formula  space group  case  method  remark  result
amorphous SiO2 surface bearing 4.1 OH groups per nm²  -  reaction O-H* + MoOCl4 → O-MoOCl3* + HCl, slab cell with a surface area of 1.45 nm²  ωB97M-V//r2SCAN+rVV10  not checked against measurements; one patch of a glass that a learned potential made; the slab has a lower form  reaction energy (from the separated reactants to the adsorbed products) -0.42 eV; reaction energy (from the separated reactants to the separated products) -0.06 eV; reaction energy (from the separated reactants to the separated products, with the surface annealed) -0.63 eV; desorption energy of the gaseous product 0.36 eV
gaseous Ge(allyl)  -  name: (allyl)germanium  ωB97M-V//ωB97X-D3(BJ)  not checked against measurements  adiabatic ionization energy 6.54 eV
model native oxide of Mo: a-MoO3, 4.1 OH nm⁻²  -  reaction O-H* + butanal → O-(butanal·H)*, 1.46 nm² periodic slab, gas held at 10 Pa  transition-state theory on HSE06-D3(BJ)//r2SCAN+rVV10  r2SCAN+rVV10 missed its lab check on sticking probabilities; an upper limit; from a constrained structure, not a true saddle; one patch of a glass that a learned potential made; with estimated vibrations  Arrhenius activation energy of the reaction from the adsorbed state (250 °C) 0.67 eV; log10 of the rate constant of the reaction from the adsorbed state in s⁻¹ (250 °C) 5.4; log10 of the reverse rate constant in s⁻¹ (250 °C) 4.6; log10 of the forward rate per site in s⁻¹, ignoring the reverse reaction (250 °C) 0.0
Cu2O(100) with 5.6 bridging OH per nm² (a model of copper's native oxide)  -  reaction OH* + aniline → NHPh* + H2O, 1.43 nm² cell  r2SCAN+rVV10  -  Bader charge of the reacting O atom at the transition state -1.24 e; Bader charge of the reacting N atom at the transition state -1.19 e; Bader charge of the reacting H atom at the transition state 0.59 e
AlBr3* → AlBr2* + Br* on W(110)  -  -  harmonic transition-state theory on optB88-vdW//rev-vdW-DF2  the same calculation in rev-vdW-DF2 missed its lab check on barriers  log10 of the reaction probability per collision from the gas (300 °C) 0.0
clean bixbyite Y2O3(111) surface  -  surface O atom (bonded to 4 Y; 1.6 Å below the surface's top heavy atom; one of 12 alike)  r2SCAN on r2SCAN+rVV10 geometries  -  Bader charge of O (ground state) -1.47 e; Bader charge of O (with the core hole, counting its charge) -0.88 e; range of the initial-state O 1s shifts over the like atoms (highest less lowest) 0.38 eV
EtCpH adsorbed on Ni/Si-terminated NiSi(111)  -  EtCpH: 1-ethylcyclopentadiene  rev-vdW-DF2  this method missed its lab check on binding energies  harmonic free energy of adsorption at 10 Pa (200 °C) -0.54 eV; harmonic free energy of adsorption at 10 Pa (300 °C) -0.23 eV; harmonic free energy of adsorption at 10 Pa (400 °C) 0.08 eV
zinc-blende gallium arsenide  F-43m, no. 216  W interstitial (W_i), lowest-energy configuration for each charge state  HSE06  -  lowest principal value of the elastic dipole (positive if it expands the crystal) (charge +2, Fermi level at the valence band top) 4.5 eV; middle principal value of the elastic dipole (positive if it expands the crystal) (charge +2, Fermi level at the valence band top) 6.0 eV; highest principal value of the elastic dipole (positive if it expands the crystal) (charge +2, Fermi level at the valence band top) 6.0 eV
amorphous InGaZnO4 (cooled at 3 K/ps)  -  In atom (bonded to 5 O; 3.17 Å from the defect) at an O vacancy holding two H (charge 0; as two H on metals; the missing O was bonded to 1 In, 1 Ga and 1 Zn; nearest metals Zn at 2.1 Å, In at 2.1 Å, Zn at 2.7 Å, Ga at 3.0 Å and Ga at 3.1 Å)  r²SCAN  not checked against measurements; a learned potential made the glass; with the core hole its sign may differ  initial-state In 1s binding-energy shift (relative to its element's mean in the defect-free film) -0.08 eV; initial-state In 1s binding-energy shift (relative to the same atom without the defect) -0.03 eV
CH2CHC/C49-TiSi2(021) (Si-terminated, a < c < b)  -  -  r2SCAN+rVV10//rev-vdW-DF2  the same calculation in rev-vdW-DF2 missed its lab check  formation energy (against CH4(g) and H2(g)) 3.24 eV
nickel monoaluminide  Pm-3m, no. 221  strained along the (100) plane normal, no lateral cell relaxation  GGA-PBEsol  past the first instability in r2SCAN  true tensile stress (at 39% tensile strain) 31.9 GPa; true tensile stress (at 42% tensile strain) 32.6 GPa; true tensile stress (at 45% tensile strain) 33.2 GPa; true tensile stress (at 48% tensile strain) 33.8 GPa; true tensile stress (at 51% tensile strain) 34.2 GPa; true tensile stress (at 54% tensile strain) 34.3 GPa
Mo(110), with half a layer of O in threefold hollows (2×1)  -  Si atom (bonded to H and 3 C) of intact adsorbed SiHMe3, coverage 0.89 per nm²  r2SCAN+rVV10  at best metastable, as a reacted form is lower  bond length Si-H 1.59 Å; shortest bond length Si-C 1.85 Å; longest bond length Si-C 1.86 Å; height above the adsorbate-free surface's top heavy atom 2.2 Å
dissociation of adsorbed CH2CCHCCH into adsorbed CHCCHCCH and H on the Al/Co-terminated CoAl(110) surface  -  -  RPBE//rev-vdW-DF2  -  activation barrier from the adsorbed reactant 0.57 eV; energy of the transition state relative to the gas-phase reactant -2.44 eV
a-SiC:H (42 at.% H, Si40C44H60)  -  reaction Si-H + NH3 → Si-NH2 + H2 of one molecule with one Si-H bond, one 1.5 Å bond chosen for a low-energy saddle point, first coordination shell 1 H + 3 C around the attacked Si and 1 Si around the leaving H  r2SCAN+rVV10  this method missed its lab check on reaction energies; the glass is a bond-switching model  reaction energy (from the free gas and the empty glass, with the by-product removed to the gas, negative if favourable) -0.39 eV
gaseous SbCl2⁻  -  singlet, anion of: antimony dichloride  ωB97X-D3(BJ)  a ground state's spin is unsure  Hirshfeld charge on the Sb atom -0.27 e; Hirshfeld charge on each Cl atom -0.37 e
magnesium aluminate spinel  Fd-3m, no. 227  B replacing Al (BAl)  HSE06  -  zero phonon line (electron capture at charge +1) 6.07 eV; relaxation energy (electron capture at charge +1) 1.35 eV; mean phonon energy (electron capture at charge +1) 76 meV; lower bound on the Huang Rhys factor (electron capture at charge +1) 17.6; classical barrier to nonradiative capture (electron capture at charge +1) 4.13 eV; emission peak if radiative (electron capture at charge +1) 4.72 eV